We ran PET-MAD-S 1.6 (machine-learned potential) on monoclinic CaLuLiS3 [C2/m] and found that its bulk modulus is 62 GPa.
We ran PBEsol on Li3Ti3Ir3SnSi2 [Imm2] and found that its GH is 91.22 GPa, its E_Hill is 232.7 GPa, its ω_max(Γ) of the simulation cell is 490.3 cm^-1, its alloy formation enthalpy from the F-43m parent compounds LiTiIrSn and LiTiIrSi is 11.15 meV/atom, its νH is 0.275 and its speed of sound (longitudinal, polycrystalline) is 5.648 km/s.